| Crystal | Space group | System | Theory | Remark | Result | experiment |
|---|---|---|---|---|---|---|
| orthorhombic IrGdGe2 | Immm | - | r²SCAN | - | largest atomic moment 7.09 μB; magnetisation 0.00 T; size of the spin polarisation at Fermi level 0.0 %; lead of parallel spins over the best other order -6 meV per magnetic atom | - |
| triclinic MnCuTeO6 | P1 | - | r2SCAN+U | - | largest atomic moment 2.58 μB; magnetisation 0.23 T | - |
| tetragonal FeWV | I4mm | - | r²SCAN | - | largest atomic moment 2.27 μB; magnetisation 0.35 T; size of the spin polarisation at Fermi level 51 %; lead of parallel spins over the best other order 7 meV per magnetic atom | - |
| Na3Ni11Co3O28 | P1 | - | r2SCAN+rVV10 | - | density 4.35 g/cm³; energy above competing phases 7 meV/atom; cohesive energy 4.54 eV/atom; states at Fermi level 0.25 per eV per atom | - |
| tetragonal PtBaC2 | P4/nmm | - | r2SCAN+rVV10 | - | shear modulus 26 GPa; Young's modulus 69 GPa | - |
| tetragonal Be3As2 | P-4m2 | - | r²SCAN | - | formation energy -0.2 eV per atom | - |
| hexagonal NbPtSe2 | P63/mmc | - | r²SCAN | - | formation energy -0.5 eV per atom | - |
| tetragonal Ba3Sr2Fe3O12 | P4/mmm | - | r2SCAN+U | the magnetic order is undecided | largest atomic moment 3.69 μB; magnetisation 0.52 T; size of the spin polarisation at Fermi level 96 %; lead of parallel spins over the best other order 1 meV per magnetic atom | - |
| cubic Sn19Al4Ba4 | I-43m | - | r2SCAN+rVV10 | - | volume 32 Å³ per atom | - |
| tetragonal Ga2TiCs2As4 | P42/mcm | - | r2SCAN+rVV10 | - | shear modulus 23.8 GPa; Young's modulus 58 GPa | - |
| monoclinic PdMnK2F6 | P21/c | - | HSE | - | calculated least direct gap 3.05 eV; density 3.88 g/cm³; energy above competing phases 45 meV/atom | - |
| orthorhombic PtPdCuS3 | Imm2 | compare: mixture | PBE against the same mixture | - | energy in PBE above the mixture of its competing phases 15 meV per atom | - |
| monoclinic ZrO2 | C2/c | - | GGA-PBE | - | calculated band gap 3.9 eV | ZrO2 (phase not stated): band gap 5.8 eV (indirect) |
| KPaF6 | P-31c | - | r²SCAN | - | net magnetic moment 0.0 μB per atom | - |
| orthorhombic LaTe3 | Cmcm | - | optB86b-vdW | - | density 6.76 g/cm³; energy above competing phases -7 meV/atom; states at Fermi level 0.25 per eV per atom | density 6.88 g/cm³ (orthorhombic (pseudotetragonal)) |
| tetragonal Ag2RaGeS4 | I-42m | - | r²SCAN | - | calculated least direct gap 1.71 eV | - |